{"compound": "β-Si3N4(0001) with 6.0 F and 6.0 NH per nm²", "system": "ligand transfer F* + Al(CH3)3 → CH3* + AlF(CH3)2, which hands CH3 to a top Si atom (originally bonded to 3 N and 1 F), 1.50 nm² cell", "method": "r²SCAN+rVV10", "ZPE correction to the activation energy from the adsorbed state [eV]": 0.05, "ΔZPE‡ (separated reactants → TS) [eV]": 0.11, "zero-point vibrational energy correction to the adsorption energy before reaction [eV]": 0.06, "change in zero-point energy from the separated reactants to the separated products [eV]": 0.05}